First-principles data

Y4N2Te2S in C2/m
functional: r²SCAN+rVV10
formation enthalpy: -1.99 eV per atom

intermetallic Sc2CuGa8 in P4/mmm
functional: r²SCAN
formation enthalpy: -0.38 eV per atom

ZrCu5B2 (zirconium copper boride) in Immm
functional: r²SCAN
crystallographic density D_x: 7.92 g/cm^3
decomposition energy ΔE_d (compound minus competing phases): 308 meV/atom
E_coh: 4.78 eV per atom
Fermi-level density of states: 0.38 per eV per atom

intermetallic YPdSn in P-62m, (10-11) surface
functional: r²SCAN
specific surface energy: 1.25 J m-2

intermetallic Nb5Pd in Cmmm, (0 1 0) surface
functional: the study of adsorption in HSE06+D4 (starting from r²SCAN's structures)
H adsorption energy (HSE06+D4): -1.19 eV

HgMoTe2 in R3m
functional: r²SCAN
calculated direct gap E_g^dir: 1.17 eV

brownmillerite Sr2ScGaO5, (0 1 0) surface
functional: r²SCAN
remark: may be polar
specific surface energy: 2.16 J m-2

pyrite-type MgSe2 in Pa-3
functional: r²SCAN
bulk modulus B: 55 GPa

AgAl5Se8 (silver aluminum selenide) in F-43m
functional: r²SCAN
formation enthalpy: -0.87 eV per atom

TiTa2W2Cu2 in I4/mmm
functional: r²SCAN
rigidity modulus: 63 GPa
Young's modulus E: 171 GPa

Dy3InSe2 (dysprosium indium selenide) in P-3m1
functional: r²SCAN+rVV10
bulk modulus B: 77 GPa

PdPtF6 (palladium platinum fluoride) in R-3
functional: r²SCAN0
calculated band gap: 4.63 eV